Simulation summary

Calculations on Rb2LiTcO4 (I-4) with DFT (r2SCAN) (remark: doubtful) yield a static dielectric constant of 9.
Calculations on SrBiBO4 (C2/m) with DFT-PBEsol yield a static dielectric constant of 35.
With DFT (r2SCAN), we obtain for ramsdellite TiO2 a static dielectric constant of 54. When TiO2 (phase not stated) is measured, the static permittivity is 87 (ceramic, at about 10 MHz, commercial substrate).
Calculations on Ca6ZrSe8 (Fm-3m) (-1.2% biaxial strain in the (111) plane) with DFT (r2SCAN) yield a static dielectric constant of 12.